| Compound | Symmetry | Method | E_f [eV/atom] |
|---|---|---|---|
| rhombohedral Li2MgCdN2 | R3m | RPA@r2SCAN | -0.40 |
| tetragonal LaCoAl6 | P4/mmm | LAK | -0.34 |